First-principles data

LaCl3(10-10), ligand transfer Cl* + Hacac → acac* + HCl, which hands acac to a top La atom (originally bonded to 8 Cl), 1.96 nm² cell by HSE06-D3(BJ)//r2SCAN+rVV10 (remark: r2SCAN+rVV10 missed its lab check on barriers; a lower path may exist) -> activation barrier (from the adsorbed state) 0.86 eV, transition-state energy (relative to the separated reactants) -0.48 eV, reverse barrier (from the adsorbed products) 0.08 eV, overall barrier (largest rise from any state to a later one, desorption included) 1.09 eV
α-cristobalite SiO2(101) with 4.9 single silanols per nm², band of the wag of CH2 bonded to C and N (mixed with the umbrella of CH3 bonded to C; 4 modes per cell) at the reacting site after the step O-H* + Hf(NEt2)4 → O-Hf(NEt2)3* + HNEt2, 1.6 nm² cell by GGA-PBEsol (remark: not checked against measurements; the product may have lower forms) -> infrared intensity (per cell, field normal to the surface) 32 km/mol
BSG (Si₃₀B₈O₇₂, B:Si = 4:15), one H2O molecule, static geometry at the minimum-energy site of one simulation cell, centre 2.08 Å from the closest atom of the guest-free glass, closest contact O···B = 1.71 Å by r2SCAN+rVV10 (remark: the glass is a bond-switching model) -> harmonic wavenumber of the guest with the glass held still (7th highest mode) 370 cm-1, harmonic wavenumber of the guest with the glass held still (8th highest mode) 260 cm-1, harmonic wavenumber of the guest with the glass held still (9th highest mode) 220 cm-1
gaseous BCl2(NC4H8), name: dichloro(pyrrolidino)borane by ωB97M-V//ωB97X-D3(BJ) -> vertical ionization energy 9.26 eV
cubic ZnTe, substitutional Gd on the Zn site (GdZn) by DD-RSH-CAM (remark: this method missed its lab check on levels) -> zero phonon line (hole capture at charge 0) 2.15 eV, relaxation energy (hole capture at charge 0) 0.33 eV, mean phonon energy (hole capture at charge 0) 15 meV, lower bound on the Huang Rhys factor (hole capture at charge 0) 22.6, classical barrier to nonradiative capture (hole capture at charge 0) 2.46 eV, emission peak if radiative (hole capture at charge 0) 1.81 eV
layered hexagonal GaN (flatness imposed) with an P content of 4.17% on the anion sublattice, fully relaxed Ga₄₈P₂N₄₆ supercell by r2SCAN+rVV10 -> effective coordination number of Ga 3.2, mean bond length of Ga 1.928 Å, effective coordination number of N 3.3, mean bond length of N 1.922 Å, effective coordination number of P 4.7, mean bond length of P 2.251 Å
the aqueous oxidation of the Ge-H bond of Ge(GeH3)2F-H (a cluster model of germanium) by H2O2, 3 further explicit waters, etchant at 1 mol/L, an alternative to the lowest path found, one-step oxidation by ωB97M-V/C-PCM//B3LYP-D4 (remark: this method missed its lab check; ωB97M-V's barriers for Ge and SiGe are far above those from measured etch rates) -> Gibbs energy barrier at 25 °C (largest rise from the reactants or any minimum reached first) 155.8 kJ/mol
monoclinic InAl₇N₈ (Cm, #8), substitutional P on the Al site (PAl), ordered-alloy cell, site 2a, N coordination number 4, mean interatomic distance to these N atoms 1.91 Å by DD-RSH-CAM -> distance from the P atom to its nearest neighbour, N (charge -2) 1.85 Å, displacement of the P atom from the lattice site (charge -2) 0.66 Å
cubic Mo₃Si (Pm3̄n, #223), substitutional Zr on the Si site (ZrSi), rich limits from the elemental reference phases or the onset of spontaneous vacancy formation, neglecting secondary compound phases by RPBE on r2SCAN geometries (remark: not checked against measurements) -> solution energy (Mo-rich, Zr from bulk Zr) 1.26 eV, solution energy (Si-rich, Zr from bulk Zr) 2.48 eV
cubic ZnS, substitutional N on the S site (NS), net magnetization 1 μB (q = 0), 0 μB (q = -1) by r²SCAN (remark: one charge would lose its carrier to a band; such values missed their lab check) -> relaxation energy (charge -1, from the geometry of charge 0) 1.55 eV
amorphous InGaZnO₄ with 6.9 OH/nm², band of the rock of CH3 bonded to Si (the lower in wavenumber of 2 such; one mode per cell) at the reacting site after the step O-H* + O-SiMe2(NMe2)* → (O)2SiMe2* + HNMe2 (earlier: SiMe2(NMe2)2 binds at O-H and loses NMe2 as HNMe2), in-plane cell area of 1.2 nm² by GGA-PBEsol (remark: such values missed their lab check in r2SCAN+rVV10; one small patch, and a learned potential made the glass; the product may have lower forms) -> harmonic wavenumber 715 cm-1
DB_As (back bonds to two Ga and one In) near the interface of Al₂O₃ with (110)-oriented In₀.₅Ga₀.₅As, 1.0 Å into the In0.5Ga0.5As from interface 1, the upper (110) face of In0.5Ga0.5As against Al2O3, total charge 0, reaction: As• + NH3 → As-NH2 + H by RPBE (remark: one path at one site in one model; the released atom ends up bonded, not free; an end point may not be fully relaxed; more than one step, with one saddle converged; not checked against measurements) -> energy of the transition state relative to the neutral dangling bond alone and NH3 in the gas 2.89 eV
adsorbed Ni monomer at a type-B step (triangular microfacet) on Rh(111) by GGA-PBEsol -> energy at the step's foot relative to the terrace -0.835 eV
bare β-Si3N4(0001), C atom (bonded to H, 2 C and Zr) of intact adsorbed ZrCp(NMe2)3, coverage 0.67 per nm² by PBEsol ΔSCF on r2SCAN+rVV10 geometries (remark: not checked against measurements; the surface is metastable, as it has a lower form; partly dissociated, with a bond stretched by over 18%) -> core-level C 1s binding-energy shift (relative to C bonded to H, 2 C and Zr in gaseous ZrCp(NMe2)3) -0.56 eV
cubic Si (Fd3̄m, #227), interstitial Ru at the perfect screw dislocation, Burgers vector 1/2⟨110⟩, line along ⟨110⟩, core structure: glide set, reconstructed with a double period, one defect per 15.4 Å of line by r²SCAN (remark: this method missed its lab check) -> binding energy to the dislocation (positive if they attract, Fermi level 0.21 eV above the valence band) 0.97 eV, binding energy to the dislocation (positive if they attract, Fermi level 0.57 eV above the valence band) 0.97 eV
aqueous conversion of [Ge(H3SiO4)2(OH)3]⁻ (trigonal bipyramidal, singlet, ligand bound by 2 O, protonated at O ×6) to [GeO(H3SiO4)2(OH)]⁻ (tetrahedral, singlet, ligand bound by 2 O, protonated at O ×6), balanced by liquid water; ligand, in any protonation state: silicate by r2SCAN-D4/SMD//B3LYP-D4 with no outer waters (remark: not checked against measurements) -> standard Gibbs energy change at 25 °C 11.0 kJ/mol
In at the Σ17 (530)[001] symmetric tilt grain boundary in bcc Mo, substituting for Mo 2.6 Å from the boundary plane, one solute atom per 0.87 nm² by r²SCAN (remark: this method missed its lab check) -> segregation energy from a substitutional site in bulk Mo (negative if bound) 0.09 eV
Zr(NMe2)4 adsorbed on bare Cu2O(111), molecularly adsorbed at 0.81 per nm² by r2SCAN+rVV10 (remark: not checked against measurements) -> adsorption energy (negative if bound) -4.10 eV
amorphous In-Ga oxide (In:Ga = 3:1), O atom (bonded to 2 In and 1 Ga; 2.98 Å from the defect) at an O vacancy holding one H (charge +1; as H on metal; the missing O was bonded to 3 In and 1 Ga; nearest metals In at 2.1 Å, In at 2.1 Å, Ga at 2.4 Å, In at 2.6 Å and In at 3.6 Å) by r²SCAN (remark: not checked against measurements; a learned potential made the glass; without the cell's charged background, about 0.2 eV higher per unit of positive charge; with the core hole its sign may differ) -> initial-state O 1s binding-energy shift (relative to its element's mean in the defect-free film) 0.38 eV, initial-state O 1s binding-energy shift (relative to the same atom without the defect) -0.02 eV
Si-Si scission by HF₂⁻(aq) (Si model cluster: Si(SiH₃)(OH)₂-SiH₃), cluster-continuum, 1 added explicit waters, etchant at 1 M, addition–elimination via an adduct by ωB97M-V/SMD//B3LYP-D4 (remark: this method missed its lab check; with so few waters the separated reactants lie too high, so the etchant seems too reactive) -> Gibbs energy of the reactant complex relative to the separated reactants (25 °C) 6.9 kJ/mol, Gibbs energy of the first intermediate relative to the separated reactants (adduct, 25 °C) 22.3 kJ/mol, Gibbs energy of the second transition state relative to the separated reactants (Si-Si breaks, 25 °C) 51.7 kJ/mol, Gibbs energy of the second intermediate relative to the separated reactants (with the bond broken and a new group on the center, 25 °C) 30.2 kJ/mol, Gibbs energy of the third transition state relative to the separated reactants (2 H transfers, 25 °C) 32.8 kJ/mol, Gibbs energy of the product complex relative to the separated reactants (25 °C) -107.2 kJ/mol
amorphous In-Zn oxide (In:Zn = 1:1), O atom (bonded to 3 In and 1 Zn; 3.47 Å from the defect) at an O vacancy (charge 0; the missing O was bonded to 3 In and 1 Zn; nearest metals Zn at 1.6 Å, In at 2.0 Å, In at 2.0 Å, In at 2.9 Å and In at 3.1 Å) by HSE06 on r2SCAN geometries (remark: such values missed their lab check; a learned potential made the glass) -> quadrupole coupling C_Q of ¹⁷O -2.74 MHz
H_i near the HfO₂/GaAs(001) interface with Ga termination, 2.5 Å into the GaAs from interface 2, the lower cation-terminated (001) face of GaAs against HfO2, bonded to 1 As at charge +1, bonded to 1 Ga at charge -1, Fermi level at the VBM of GaAs, against H2 molecules by HSE (remark: one site in one model; its depth differs with its charge; not checked against measurements) -> formation energy (charge -1) 2.33 eV
amorphous In-Zn oxide (In:Zn = 5:1), In atom (bonded to 6 O at 2.09 to 2.33 Å), defect-free, quenched sample 6 by HSE06 on r2SCAN geometries (remark: such values missed their lab check, which had only other elements; a learned potential made the glass; the sign means little, as η is near 1) -> quadrupole coupling C_Q of ¹¹⁵In 188 MHz
pristine (11̄02) face of the α polymorph of Al₂O₃, ordered monolayer of the phosphonic acid C6H7O3P (R-PO(OH)2 → RPO3H* + H*, R = phenyl, H* on a surface anion), packing density 2.74 molecules/nm², 2 per supercell by optB88-vdW on rev-vdW-DF2 geometries (remark: not checked against measurements; protons moved, so the layer isn't quite the equation's product) -> reaction energy per molecule (from the uncoated surface and the gas, negative if favourable) -4.60 eV
amorphous Y2O3, one N2 molecule, at one cell's lowest site, centred 1.41 Å from the nearest atom of the undisturbed glass, closest contact N to O 2.51 Å by r2SCAN+rVV10 (remark: not checked against measurements; a learned potential made the glass; bonds of the glass change; counted from a lower form of the glass) -> solution energy (from the free gas, negative if bound) 0.24 eV, zero-point correction to the solution energy 0.06 eV
the product complex of the gas-phase ligand exchange Nb(CH3O)5 + Zn(C2H5)2 → Nb(C2H5)(CH3O)4 + Zn(C2H5)(CH3O), singlet by ωB97M-V//ωB97X-D3(BJ) (remark: not checked against measurements) -> enthalpy at 298 K relative to the separated reactants -74.9 kJ/mol
gas-phase reaction SiFI₃ + HI → SiI₄ + HF by ωB97M-V//ωB97X-D3(BJ) -> reaction enthalpy at 298 K 62.8 kJ/mol, Gibbs energy of reaction at 100 °C and 1 bar 70.6 kJ/mol, Gibbs energy of reaction at 200 °C and 1 bar 73.3 kJ/mol, Gibbs energy of reaction at 300 °C and 1 bar 76.0 kJ/mol, Gibbs energy of reaction at 400 °C and 1 bar 78.8 kJ/mol
hydroxylated cubic bixbyite In₂O₃(111) (3.4 bridging OH/nm²), surface In atom (bonded to 5 O, and to O of the adsorbate; 1.4 Å below the adsorbate-free surface's top heavy atom; one of 2 alike) beside the adsorbed product of the step OH* + AcOH → OAc* + H2O, surface concentration Γ = 0.56 nm⁻² by r2SCAN+rVV10 (remark: the product may have lower forms) -> shortest bond length In-O 2.12 Å, longest bond length In-O 2.32 Å, bond length In-O (to the adsorbate) 2.20 Å
wurtzite ZnO (P6₃mc, hexagonal), substitutional Tc on the Zn site, net spin 2 μB at charge +3 and 1 μB at charge +2 by DD-r2SCAN (remark: the spin is unsure; such values missed their lab check) -> relaxation energy (charge +3, from the geometry of charge +2) 0.87 eV, Huang Rhys factor (charge +3, from the geometry of charge +2) 21, effective phonon energy (charge +3, along the +3/+2 configuration coordinate) 37 meV, relaxation energy (charge +2, from the geometry of charge +3) 0.91 eV, Huang Rhys factor (charge +2, from the geometry of charge +3) 22, effective phonon energy (charge +2, along the +3/+2 configuration coordinate) 37 meV
zinc-blende GaP, substitutional Cd on the Ga site (CdGa) by DD-RSH-CAM (remark: this method missed its lab check) -> highest stable charge 0.00 e, lowest stable charge -1 e
a-In-Ga-O (cation ratio In:Ga = 1:2), O atom (bonded to 1 In and 2 Ga; 3.67 Å from the defect) at an O vacancy (charge +2; the missing O was bonded to 2 In and 1 Ga; nearest metals In at 2.1 Å, Ga at 2.2 Å, In at 2.5 Å, In at 2.9 Å and In at 3.1 Å) by HSE06 on r2SCAN geometries (remark: such values missed their lab check; a learned potential made the glass; includes a lasting rearrangement of the glass) -> quadrupole coupling C_Q of ¹⁷O 7.45 MHz
O interstitial in amorphous In-Ga-Zn-O (In:Ga:Zn = 4:2:3), at a site where it rests at charge 0 as a peroxide ion, with O bonded to In at 2.14 Å, In at 2.25 Å, In at 2.34 Å, and O bonded to In at 2.15 Å, Fermi level at the conduction band minimum, against ½O2 by HSE (remark: a learned potential made the glass; not checked against measurements, and a related check on crystals missed; one site in one model; includes a lasting rearrangement of the glass) -> formation energy (charge -2) -0.31 eV